Computed values

At the DFT-r2SCAN level, the (121) facet of InAsS4 [No. 82] shows a surface energy of 0.3 J/m2.

According to DFT-PBEsol, the (11-26) facet of Sr-Cu-Ga compound SrCu2Ga [No. 166] has a surface energy of 1.0 J/m2.

According to r2SCAN+rVV10, the (110) surface of Ce2SeS [P4/mmm] has a surface energy of 0.8 J/m2.

At the DFT-r2SCAN level, the (100) surface of Ba5Ga4Se10 [C2] shows a surface energy of 0.4 J/m2.

At the DFT-r2SCAN level, the (110) facet of Zn2AlO2N [No. 9] (remark: may be polar) shows a surface energy of 1.7 J/m2.

At the DFT-r2SCAN level, the (10-12) facet of lutetium aluminum nitride (Lu4AlN3) [No. 194] shows a surface energy of 1.6 J/m2.

According to DFT-r2SCAN, the (011) surface of CoNi3Si4 [P21/m] (no spin) has a surface energy of 2.1 J/m2.

At the DFT-r2SCAN level, the (310) facet of Cr-Al compound Cr4Al [No. 87] shows a surface energy of 2.5 J/m2.

At the DFT-r2SCAN level, the (100) facet of Mg16InGa7P8N32 [No. 8] shows a surface energy of 1.6 J/m2.

According to DFT (LDA), the (011) facet of barium bismuth sulfide (Ba4BiS2) [No. 63] has a surface energy of 0.5 J/m2.

According to DFT-r2SCAN, the (001) facet of strontium thulium bismuth oxide (Sr2TmBiO6) [No. 14] has a surface energy of 1.2 J/m2.

At the r2SCAN+rVV10 level, the (120) facet of dimorphite (As4S3) [No. 62] shows a surface energy of 0.2 J/m2.

According to DFT-r2SCAN, the (10-10) facet of copper indium gallium oxide (Cu2InGaO4) [No. 164] has a surface energy of 0.7 J/m2.

According to DFT-PBEsol, the (010) facet of TiAsTe [No. 71] has a surface energy of 0.7 J/m2.

According to r2SCAN+rVV10, the (011) surface of BaAu2SnS4 [C2221] has a surface energy of 0.4 J/m2.

According to DFT-r2SCAN, the (011) facet of lutetium bismuth rhodium oxide (Lu7Bi8RhO32) [No. 5] has a surface energy of 1.0 J/m2.

At the DFT-r2SCAN level, the (061) facet of Er-Co-Sn compound Er2Co2Sn [No. 65] shows a surface energy of 1.4 J/m2.

At the DFT-r2SCAN level, the (001) facet of Ca-Zr-Ir compound CaZr2Ir2 [No. 139] shows a surface energy of 1.3 J/m2.

According to DFT-PBEsol, the (331) facet of Heusler MgNi2In [No. 225] (no spin) has a surface energy of 1.5 J/m2.

According to r2SCAN+rVV10, the (10-14) facet of cadmium tin bismuth antimonide (CdSnBiSb) [No. 160] has a surface energy of 0.4 J/m2.

According to DFT-r2SCAN, the (111) facet of Mg15OsSi16O48 [No. 8] (remark: may be polar) has a surface energy of 1.0 J/m2.

At the DFT-r2SCAN level, the (021) facet of platinum telluride (Pt3Te2) [No. 63] (remark: perhaps lowered by a distortion) shows a surface energy of 0.2 J/m2.

According to DFT-r2SCAN, the (111) facet of calcium yttrium platinum silicide (CaYPt4Si4) [No. 99] has a surface energy of 1.3 J/m2.

According to DFT-r2SCAN, the (111) facet of scandium zirconium oxide (ScZr3O) [No. 221] has a surface energy of 1.6 J/m2.

At the DFT-r2SCAN level, the (100) facet of titanium tin oxide (TiSnO4) [No. 65] shows a surface energy of 1.3 J/m2.

At the DFT-r2SCAN level, the (01-1) facet of hafnium zirconium oxide (Hf7ZrO16) [No. 1] (remark: may be polar) shows a surface energy of 1.6 J/m2.

At the r2SCAN+rVV10 level, the (10-10) surface of ScAlCO [P63mc] (remark: may be polar) shows a surface energy of 3.1 J/m2.

According to r2SCAN+rVV10, the (20-1) surface of SiBr2Cl2 [C2/c] has a surface energy of 0.1 J/m2.

According to DFT-r2SCAN, the (210) facet of V-Co-Ni compound V6CoNi [No. 200] (no spin) has a surface energy of 3.1 J/m2.

According to DFT-r2SCAN, the (001) facet of Pr-Ni-Ga compound Pr2NiGa12 [No. 125] (no spin) has a surface energy of 1.0 J/m2.

According to DFT-r2SCAN, the (110) surface of ZnFeGe2O6 [C2/c] has a surface energy of 0.9 J/m2.

According to DFT-r2SCAN, the (210) surface of Tm3CdN [Pm-3m] has a surface energy of 1.5 J/m2.